Calculated properties

PBEsol run on fct iron platinum, (101)-oriented surface, 8.7 Å film finished: surface energy = 2.12 J/m2
PBE run on trigonal AuAgSn₂ in P3̄m1, (101̄0)-oriented surface, 3.7 Å film (remark: doubtful: it includes the strain energy of another functional's geometry) finished: surface energy = 0.55 J/m2
PBE+rVV10L run on tetragonal Ni₂B (dinickel boride) in I4/mcm, (101)-oriented surface, 4.9 Å film (remark: doubtful: it includes the strain energy of another functional's geometry) finished: surface energy = 2.58 J/m2
PBE+D3 run on wurtzite AlN in P63mc, (10-10) surface, 13.5 Å film (remark: doubtful: it includes the strain energy of another functional's geometry) finished: surface energy = 2.71 J/m2
PET-OMat-S (machine-learned potential) run on L12 TiCo₃ in Pm3̄m, (111)-oriented surface, 4.1 Å film finished: surface energy = 2.18 J/m2
PET-OMat-S (machine-learned potential) run on orthorhombic FeNiB₂ in Pmn2₁, (100)-oriented surface, 4.6 Å film finished: surface energy = 2.79 J/m2
PBE run on tetragonal LaNi₂Ge₂ in I4/mmm, (100)-oriented surface, 8.3 Å film (remark: doubtful: it includes the strain energy of another functional's geometry) finished: surface energy = 1.19 J/m2
PBE run on monoclinic MnFe₆ in C2/m, (100)-oriented surface, 13.3 Å film finished: surface energy = 2.64 J/m2
PET-OMat-S (machine-learned potential) run on Pd2Ga in Pnma, (010) surface, 6.2 Å film finished: surface energy = 1.32 J/m2
PBE run on trigonal GaBNSb in P3m1, (112̄0)-oriented surface, 8.6 Å film (remark: doubtful: it includes the strain energy of another functional's geometry) finished: surface energy = 0.21 J/m2
PET-OMat-S (machine-learned potential) run on face-centered tetragonal indium metal, (001)-oriented surface, 15.7 Å film finished: surface energy = 0.36 J/m2; vs experiment: In (I4/mmm): mean surface energy 0.63 J/m² (generally measured just below the melting point)
r²SCAN run on In2AlAs2Sb in Imm2, (100) surface, 8.5 Å film finished: surface energy = 0.55 J/m2
r²SCAN run on monoclinic PtPdSi in C2/m, (010)-oriented surface, 7.9 Å film (remark: doubtful: it includes the strain energy of another functional's geometry) finished: surface energy = 1.50 J/m2
MACE-MPA-0 (machine-learned potential) run on orthorhombic VPtNi in Imm2, (100)-oriented surface, 6.6 Å film finished: surface energy = 2.26 J/m2
MEAM (force field) run on monoclinic PtNi₃ in C2/m, (100)-oriented surface, 12.7 Å film finished: surface energy = 1.61 J/m2
AM05 run on tetragonal SiO₂ (silicon(IV) oxide) in I4̄, (110)-oriented surface, 18.8 Å film (remark: doubtful: it includes the strain energy of another functional's geometry) finished: surface energy = 1.71 J/m2; vs experiment: SiO2 (amorphous): mean surface energy 0.259 J/m² (296 K, heat of solution)
r²SCAN run on δ-TaNi₃, (001)-oriented surface, 4.5 Å film finished: surface energy = 2.81 J/m2
MACE-MPA-0 (machine-learned potential) run on tetragonal SnSiO₄ in I4̄, (100)-oriented surface, 13.1 Å film finished: surface energy = 0.70 J/m2
PET-MAD-S 1.6 (machine-learned potential) run on AgAl in R-3m, (11-20) surface, 13.3 Å film finished: surface energy = 1.07 J/m2
PET-OMAD-S (machine-learned potential) run on zincblende copper monobromide, (110)-oriented surface, 7.9 Å film finished: surface energy = 0.05 J/m2
vdW-DF-cx run on vacancy-ordered double perovskite cesium hexachlorostannate(IV) in Fm3̄m, (110)-oriented surface, 3.7 Å film (remark: doubtful: it includes the strain energy of another functional's geometry) finished: surface energy = 0.24 J/m2
Tersoff (force field) run on wurtzite zinc monoxide in P6₃mc, (101̄0)-oriented surface, 8.4 Å film finished: surface energy = 0.59 J/m2
PBEsol run on W in Im-3m, (111) surface, 5.5 Å film finished: surface energy = 3.91 J/m2; vs experiment: W (Im-3m): mean surface energy 2.9 J/m² (crystal-vapor)
PBEsol run on trigonal LiInTe₂ (lithium indium ditelluride) in P3m1, (112̄0)-oriented surface, 6.8 Å film finished: surface energy = 0.27 J/m2
PET-MAD-S 1.6 (machine-learned potential) run on cubic Cs₂ScInF₆ in Fm3̄m, (110)-oriented surface, 13.4 Å film finished: surface energy = 0.14 J/m2
PBEsol+D3 run on Hg2Zn3S4Se in R3m, (11-20) surface, 7.9 Å film (remark: doubtful: it includes the strain energy of another functional's geometry) finished: surface energy = 0.56 J/m2
PBEsol run on tetragonal Ta₅As₄ in I4/m, (110)-oriented surface, 20.8 Å film finished: surface energy = 1.15 J/m2
PET-OMat-S (machine-learned potential) run on hexagonal ZrN (zirconium(III) nitride) in P6₃/mmc, (101̄0)-oriented surface, 8.2 Å film finished: surface energy = 1.52 J/m2
PET-OMat-S (machine-learned potential) run on C54 titanium digermanide in Fddd, (001)-oriented surface, 13.1 Å film finished: surface energy = 1.32 J/m2
rigid-ion Morse (force field) run on cassiterite (tin(IV) oxide), (110)-oriented surface, 6.7 Å film finished: surface energy = 1.83 J/m2
MACE-MPA-0+D3(BJ) (machine-learned potential) run on 2H-indium monoarsenide, (112̄0)-oriented surface, 6.5 Å film finished: surface energy = 0.64 J/m2; vs experiment: InAs (F-43m): surface energy 0.43 J/m² (single crystal, (110) face, indentation)
PBE run on orthorhombic RhPtO₄ in Cmmm, (010)-oriented surface, 9.7 Å film finished: surface energy = 0.86 J/m2